First-principles data

Q: What does PBEsol ΔSCF on r2SCAN+rVV10 geometries give for an O atom (in C2H6AlO3; bonded to H and O; donating an H bond to O) of the adsorbed product of the step O-AlMe2* + O3 → O-AlMe(CH2-OOOH)* (earlier: AlMe3 monomer binds at O-H and loses Me as CH4) on α-cristobalite SiO2(101) surface with 4.9 single silanol groups per nm² (adsorption density 0.61 nm⁻²) (remark: its lab check passed, but had no case like this; the product may have lower forms; less sure, as electrons probably drifted into a level that the hole pulls down)?
A: The O 1s XPS peak position on a binding-energy scale zeroed at the adsorbate-free surface's vacuum level and calibrated with one measured line is 538.89 eV and the O 1s core-level shift with respect to the substrate line is 0.94 eV.

Task: estimate the dielectric-dependent range-separated hybrid r2SCAN result for hydrogen adatom on free-standing single-layer phosphorene (remark: such values missed their lab check).
Answer: (+/0) donor level above the valence band 0.93 eV, (+/0) donor level below the conduction band 1.22 eV, charge-state transition energy E(+1/0) on the absolute vacuum scale -4.83 eV, (0/-) acceptor level above the valence band 1.69 eV, (0/-) acceptor level below the conduction band 0.47 eV and charge-state transition energy E(0/-1) on the absolute vacuum scale -4.07 eV

Task: estimate the ωB97M-V//ωB97X-D3(BJ) result for the gas-phase dissociative ionization e⁻ + InH2(NMe2) → InH2 + NMe2⁺ + 2 e⁻ (remark: not checked against measurements; a ground state's spin is unsure; the ion is taken intact, though it has a lower isomer).
Answer: thermochemical threshold at 0 K 11.52 eV

Task: estimate the HSE06 on r2SCAN geometries result for La-substituted In2O3 (Ia-3, 3.12% of In atoms replaced, dopant density 9.5×10²⁰ cm⁻³) (ordered array of neutral impurities, 6 nearest-neighbor O, pure host's r2SCAN lattice, local symmetry 2, spin-orbit coupling neglected) (remark: not checked against measurements).
Answer: calculated undoped host band gap 2.587 eV

Task: estimate the PBE0-D3(BJ) result for gaseous BiH2Me.
Answer: central-atom-to-ligand Bi-H distance 1.789 angstrom, central-atom-to-ligand Bi-C distance 2.255 angstrom, IAO partial charge of the central Bi atom 0.43 e and net Bader charge on the Bi center 0.87 e

Task: estimate the r2SCAN on r2SCAN+rVV10 geometries result for the reaction Si-C + NH3 → Si-NH2 + H-C of one molecule with one Si-C bond in hydrogenated amorphous silicon carbonitride (SiCN:H) with 21% H (modelled as Si46N32C26H28) (mean over 3 typical bonds) (remark: the same calculation in r2SCAN+rVV10 missed its lab check on reaction energies; the glass is a bond-switching model; this glass's gap and easiest reactions may be those of defects; many such bonds gave no path).
Answer: energy of the product minus that of the free molecule plus the empty glass 0.69 eV

Q: What does optB88-vdW//rev-vdW-DF2 give for CCCCC adsorbed on Co/Si-terminated CoSi(100) (remark: the same calculation in rev-vdW-DF2 missed its lab check)?
A: The formation energy relative to CH4(g) and H2(g) is 9.90 eV.

Q: What does r²SCAN give for Br_i in tungsten (W) [Im-3m] (HBr and H2 partial pressures of 1 bar each, compound formation neglected) (remark: not checked against measurements; the small cell strains the interstitial, raising its energy)?
A: The base-10 logarithm of the solid solubility of bromine at 100 °C in atoms per matrix atom is -167.2, the base-10 logarithm of the solid solubility of bromine at 400 °C in atoms per matrix atom is -94.8 and the base-10 logarithm of the solid solubility of bromine at 800 °C in atoms per matrix atom is -61.1.

Task: estimate the r2SCAN + T-matrix and Boltzmann transport result for F_O in wurtzite zinc oxide (defect charge +1, conc. 1E20 cm-3, w/o free-carrier scattering, directional avg.) (remark: this method missed its lab check on dopants that give free carriers; the defect's scattering is probably a little low).
Answer: lattice contribution to thermal conductivity at 300 K including boundary scattering with Lb = 20 nm 9.83 W m⁻¹ K⁻¹, lattice contribution to thermal conductivity at 300 K including boundary scattering with Lb = 100 nm 18.5 W m⁻¹ K⁻¹ and lattice contribution to thermal conductivity at 300 K including boundary scattering with Lb = 1000 nm 29.9 W m⁻¹ K⁻¹

Q: What does r2SCAN+rVV10 give for the reaction SiCl2(g) → SiCl2* (addition to dangling bonds; the Si atom bridges the two sites) at two neighbouring atoms of a step's edge (bare Si and bare Si) on otherwise H-terminated 4H-SiC(000-1) with bilayer steps (2.62 nm² slab cell) (remark: a structure isn't fully relaxed; its electronic state is in doubt)?
A: The ZPE(product) − ZPE(separated reactants) is 0.08 eV.

Task: estimate the ωB97M-V//ωB97X-D3(BJ) result for gaseous AgCl (name: silver monochloride).
Answer: Ag 5s weight in the excess-electron MO of the relaxed anion 75 %, Cl 3p weight in the excess-electron MO of the relaxed anion 9 %, fraction of the relaxed anion's excess-electron orbital outside the occupied free-atom shells 13 % and excess-electron orbital RMS radius (optimised anion) 2.3 angstrom

Task: estimate the LDA on rescaled PBEsol geometries result for the step along [001] on the (110) surface of Cu [Fm-3m] (unreconstructed, one layer high, from the vicinal (650) surface with terraces 13.9 Å wide) (remark: the same calculation in r2SCAN+rVV10 missed its lab check).
Answer: formation energy per step-edge period 170 meV and step energy per unit length 48.2 meV/Å

Q: What does rev-vdW-DF2 give for HCOOH(ad) → CHOH(ad) + O(ad) on EtCp/Ru(0001) (EtCp precoverage 1.9 × 10¹⁴ cm⁻²) (simulation cell of 1.59 nm² in the surface plane) (remark: this method missed its lab check on clean surfaces' barriers)?
A: The activation barrier relative to the adsorbed reactant is 0.71 eV.

Task: estimate the r2SCAN+rVV10//rev-vdW-DF2 result for the elementary step C2H6* + * → C2H5* + H* on Al3Ti(110) with Al termination (remark: the same calculation in rev-vdW-DF2 missed its lab check).
Answer: activation barrier relative to the adsorbed reactant 1.63 eV and apparent activation energy relative to the gas-phase reactant 1.43 eV

Q: What does r²SCAN give for vanadium on the Al site in vanadium trialuminide (Al3V) [I4/mmm] (D0_22 structure, Wyckoff multiplicity 4, site symmetry -4m2)?
A: The relaxation volume in a 108-site supercell is 1.4 Å3 and the μ(V) of the antisite atom is 1.34 μB.

Q: What does B3LYP-D4/C-PCM give for the aqueous reaction Si(OH)3-NH2 + OH⁻ (Si–N scission, SiN_x cluster model) (1 further explicit water, etchant at 1 mol/L, associative path) (remark: this method missed its lab check; with so few waters the separated reactants lie too high, so the etchant seems too reactive; ωB97M-V's Si-N barriers are far below those from measured etch rates)?
A: The rise in G at 25 °C evaluated between the same two points as the ωB97M-V barrier is 60.5 kJ mol⁻¹.

Task: estimate the RPBE//rev-vdW-DF2 result for the C(CH2CH3)(O)CHCCHCH ring adsorbed on Rh(211) (remark: the same calculation in rev-vdW-DF2 missed its lab check).
Answer: formation energy w.r.t. CH4(g) + H2O(g) + H2(g) 9.38 eV

Task: estimate the r2SCAN+rVV10//rev-vdW-DF2 result for the reaction of adsorbed cyclo[C(CHCH3)CHCHCHCHCH] with adsorbed O to adsorbed cyclo[C(CHCH2)CHCHCHCHCH] and OH on Mo(321) (remark: the same calculation in rev-vdW-DF2 missed its lab check).
Answer: reaction barrier referenced to the separately adsorbed reactants 1.31 eV

Task: estimate the PBEsol on HSE06 geometries result for a Si dangling bond (backed by three Si) (charge +1; 1.0 Å into the Si from the interface; nearest its centre are Si at 0.0 Å, Si at 2.3 Å and Si at 2.3 Å) in a stack of Al2O3 on Si(001) (remark: atoms' shifts narrowly missed their lab check; one small model of the interface).
Answer: defect-induced initial-state ΔEB(Si 2p) for one atom at a distance of 4.4 Å from the defect center 0.27 eV and defect-induced initial-state ΔEB(O 1s) for one atom at a distance of 4.4 Å from the defect center 0.21 eV

Q: What does r2SCAN+rVV10 give for a C atom (bonded to H, 2 C and Zr; one of 5 alike) of intact adsorbed ZrCp(NMe2)3 on bare MgO(100) (coverage 0.71 per nm²) (remark: a bond of the surface opens)?
A: The length of the C–H bond is 1.08 angstrom, the interatomic distance between bonded C atoms is 1.40 angstrom, the length of the C–Zr bond is 2.75 angstrom and the height h above the top non-H atom of the adsorbate-free slab is 5.2 angstrom.

Q: What does ωB97X-D3(BJ) give for gaseous ZrCl4(py) (name: tetrachloro(pyridine)zirconium)?
A: The Hirshfeld atomic charge of Zr is 0.56 e, the least positive Hirshfeld charge at a single Cl center is -0.21 e, the most positive Cl net atomic charge by Hirshfeld partitioning is -0.19 e and the Hirshfeld charge on the pyridine ligand is 0.25 e.

Task: estimate the PBEsol + Boltzmann transport with a constant mean free path result for Cu2 Hf1 P2 [P-3m1] (r²SCAN geometry) (remark: the same calculation in r2SCAN missed its lab check; the mean Hall coefficient's sign depends on the scattering that is assumed).
Answer: ordinary Hall coefficient R0 at 295 K in a weak field parallel to a (negative for electron-like carriers) -8.02 ×10⁻¹⁰ m³/C, RH (ordinary, B → 0, B ∥ c, T = 295 K, negative if electron-like) 13.4 ×10⁻¹⁰ m³/C and ordinary ⟨RH⟩ (295 K, B → 0, orientation average) -0.864 ×10⁻¹⁰ m³/C

Q: What does PBEsol with a finer k-mesh on r2SCAN+rVV10 geometries give for a shorted capacitor of polar (Pca21) ZrO2 (001) between Zr-ended ZrN(111) electrodes (8 cation planes thick, rock-salt ZrN strained to fit the film, abrupt single-domain model, polarization counted from cubic fluorite) (remark: the same calculation in HSE06 missed its lab check; the electrode is strained by up to 6.2%; a band edge is near the Fermi level in r2SCAN+rVV10, so carriers may spill into the film)?
A: The conduction-band offset from the electrode Fermi level (P away from the interface) is 0.55 eV, the electron SBH at the interface on the head side of the polarization vector is 0.29 eV, the hole barrier height for polarization directed away from the interface is 3.30 eV and the hole barrier Φh at the interface with positive bound polarization charge is 3.56 eV.

Q: What does rev-vdW-DF2//r2SCAN+rVV10 give for NH3 adsorbed on bare α-MoO3(010) (coverage 0.77 per nm², intact)?
A: The E_slab+ads − E_slab − E_ads,free is -0.28 eV.